## gaseous TeHF, name: fluorohydridotellurium
binary-encounter-Bethe (BEB) theory on Hartree-Fock orbitals with an ωB97M-V threshold results
remark: this method missed its lab check
maximum total electron-impact ionization cross section: 5.91 Å²

## gaseous isoprene, name: 2-methyl-1,3-butadiene
binary-encounter-Bethe (BEB) theory on G0W0 levels//ωB97X-D3(BJ) results
remark: this method missed its lab check
maximum total electron-impact ionization cross section: 13.3 Å²

## gaseous Zr(NCO)4, name: tetrakis(isocyanato)zirconium
binary-encounter-Bethe (BEB) theory on G0W0 levels//ωB97X-D3(BJ) results
remark: not checked against measurements
maximum total electron-impact ionization cross section: 21.9 Å²
electron energy at the ionization cross section maximum: 91 eV

## gaseous Ta(O)H, name: hydridooxotantalum
binary-encounter-Bethe (BEB) theory on G0W0 levels//ωB97X-D3(BJ) results
remark: not checked against measurements; a ground state's spin is unsure
maximum total electron-impact ionization cross section: 7.88 Å²
electron energy at the ionization cross section maximum: 68 eV

## gaseous WH5, name: tungsten pentahydride
binary-encounter-Bethe (BEB) theory on G0W0 levels//ωB97X-D3(BJ) results
remark: not checked against measurements
maximum total electron-impact ionization cross section: 8.45 Å²
electron energy at the ionization cross section maximum: 62 eV

## gaseous NSi2H6, name: disilylaminyl radical
binary-encounter-Bethe (BEB) theory on G0W0 levels//ωB97X-D3(BJ) results
remark: this method missed its lab check
maximum total electron-impact ionization cross section: 10.7 Å²

## gaseous ZrH2, name: zirconium dihydride
binary-encounter-Bethe (BEB) theory on G0W0 levels//ωB97X-D3(BJ) results
remark: not checked against measurements
maximum total electron-impact ionization cross section: 7.71 Å²
electron energy at the ionization cross section maximum: 52 eV

## gaseous SO2F, name: fluorodioxosulfur
binary-encounter-Bethe (BEB) theory on Hartree-Fock orbitals with an ωB97M-V threshold results
remark: this method missed its lab check
maximum total electron-impact ionization cross section: 5.58 Å²

## gaseous ReOF2, name: difluorooxorhenium
binary-encounter-Bethe (BEB) theory on G0W0 levels//ωB97X-D3(BJ) results
remark: not checked against measurements
maximum total electron-impact ionization cross section: 8.67 Å²
electron energy at the ionization cross section maximum: 97 eV

## gaseous ZnEt(OiPr), name: ethyl(isopropoxo)zinc
binary-encounter-Bethe (BEB) theory on G0W0 levels//ωB97X-D3(BJ) results
remark: this method missed its lab check
maximum total electron-impact ionization cross section: 19.3 Å²

## gaseous BH2(NiPr2), name: (diisopropylamino)borane
binary-encounter-Bethe (BEB) theory on Hartree-Fock orbitals with an ωB97M-V threshold results
remark: this method missed its lab check
maximum total electron-impact ionization cross section: 20.0 Å²

## gaseous SiHBr2, name: dibromosilyl radical
binary-encounter-Bethe (BEB) theory on Hartree-Fock orbitals with an ωB97M-V threshold results
remark: this method missed its lab check
maximum total electron-impact ionization cross section: 11.3 Å²

## gaseous PMe2(NiPr2), name: (diisopropylamino)dimethylphosphine
binary-encounter-Bethe (BEB) theory on Hartree-Fock orbitals with an ωB97M-V threshold results
remark: this method missed its lab check
maximum total electron-impact ionization cross section: 27.5 Å²

## gaseous GaH(NEtMe), name: (ethylmethylamido)hydridogallium
binary-encounter-Bethe (BEB) theory on Hartree-Fock orbitals with an ωB97M-V threshold results
remark: this method missed its lab check
maximum total electron-impact ionization cross section: 13.8 Å²

## gaseous SbCl3(py), name: trichloro(pyridine)antimony
binary-encounter-Bethe (BEB) theory on Hartree-Fock orbitals with an ωB97M-V threshold results
remark: this method missed its lab check
maximum total electron-impact ionization cross section: 24.9 Å²

## gaseous AlMeF2, name: difluoro(methyl)aluminium
binary-encounter-Bethe (BEB) theory on G0W0 levels//ωB97X-D3(BJ) results
remark: this method missed its lab check
maximum total electron-impact ionization cross section: 7.61 Å²

## gaseous SeI2, name: selenium diiodide
binary-encounter-Bethe (BEB) theory on Hartree-Fock orbitals with an ωB97M-V threshold results
remark: this method missed its lab check
maximum total electron-impact ionization cross section: 14.5 Å²

## gaseous SiMe2(nBu), name: butyldimethylsilicon
binary-encounter-Bethe (BEB) theory on G0W0 levels//ωB97X-D3(BJ) results
remark: this method missed its lab check
maximum total electron-impact ionization cross section: 22.4 Å²

## gaseous GeMe3(NCO), name: (isocyanato)trimethylgermane
binary-encounter-Bethe (BEB) theory on Hartree-Fock orbitals with an ωB97M-V threshold results
remark: this method missed its lab check
maximum total electron-impact ionization cross section: 15.5 Å²

## gaseous PMe2(OtBu), name: (tert-butoxy)dimethylphosphine
binary-encounter-Bethe (BEB) theory on Hartree-Fock orbitals with an ωB97M-V threshold results
remark: this method missed its lab check
maximum total electron-impact ionization cross section: 21.0 Å²

## gaseous Hf(SH)2, name: bis(sulfanyl)hafnium
binary-encounter-Bethe (BEB) theory on G0W0 levels//ωB97X-D3(BJ) results
remark: not checked against measurements
maximum total electron-impact ionization cross section: 14.4 Å²
electron energy at the ionization cross section maximum: 56 eV

## gaseous CrOBr3, name: tribromooxochromium
binary-encounter-Bethe (BEB) theory on G0W0 levels//ωB97X-D3(BJ) results
remark: not checked against measurements
maximum total electron-impact ionization cross section: 16.9 Å²
electron energy at the ionization cross section maximum: 70 eV

## gaseous WF5(NH2), name: amidopentafluorotungsten
binary-encounter-Bethe (BEB) theory on G0W0 levels//ωB97X-D3(BJ) results
remark: not checked against measurements
maximum total electron-impact ionization cross section: 12.4 Å²
electron energy at the ionization cross section maximum: 109 eV

## gaseous TiMeCl3, name: trichloro(methyl)titanium
binary-encounter-Bethe (BEB) theory on G0W0 levels//ωB97X-D3(BJ) results
remark: not checked against measurements
maximum total electron-impact ionization cross section: 16.7 Å²
electron energy at the ionization cross section maximum: 71 eV

## gaseous Mn(OAc), name: (acetato)manganese
binary-encounter-Bethe (BEB) theory on G0W0 levels//ωB97X-D3(BJ) results
remark: not checked against measurements
maximum total electron-impact ionization cross section: 11.6 Å²
electron energy at the ionization cross section maximum: 86 eV

## gaseous InH2(iPr), name: dihydrido(isopropyl)indium
binary-encounter-Bethe (BEB) theory on Hartree-Fock orbitals with an ωB97M-V threshold results
remark: this method missed its lab check
maximum total electron-impact ionization cross section: 13.2 Å²

## gaseous Mo(allyl)(CO)2, name: (allyl)dicarbonylmolybdenum
binary-encounter-Bethe (BEB) theory on G0W0 levels//ωB97X-D3(BJ) results
remark: not checked against measurements; a ground state's spin is unsure
maximum total electron-impact ionization cross section: 21.5 Å²
electron energy at the ionization cross section maximum: 74 eV

## gaseous Be(OH), name: hydroxoberyllium
binary-encounter-Bethe (BEB) theory on G0W0 levels//ωB97X-D3(BJ) results
remark: this method missed its lab check
maximum total electron-impact ionization cross section: 4.12 Å²

## gaseous Ge(OH)(hfac), name: (hexafluoroacetylacetonato)(hydroxo)germanium
binary-encounter-Bethe (BEB) theory on G0W0 levels//ωB97X-D3(BJ) results
remark: this method missed its lab check
maximum total electron-impact ionization cross section: 22.9 Å²

## gaseous Ti(SiH3)Cl3, name: trichloro(silyl)titanium
binary-encounter-Bethe (BEB) theory on G0W0 levels//ωB97X-D3(BJ) results
remark: not checked against measurements
maximum total electron-impact ionization cross section: 18.2 Å²
electron energy at the ionization cross section maximum: 68 eV

## gaseous RuO2H, name: hydridodioxoruthenium
binary-encounter-Bethe (BEB) theory on G0W0 levels//ωB97X-D3(BJ) results
remark: not checked against measurements
maximum total electron-impact ionization cross section: 8.38 Å²
electron energy at the ionization cross section maximum: 90 eV

## gaseous NI2, name: nitrogen diiodide
binary-encounter-Bethe (BEB) theory on Hartree-Fock orbitals with an ωB97M-V threshold results
remark: this method missed its lab check; its ionization threshold is unsure
maximum total electron-impact ionization cross section: 11.6 Å²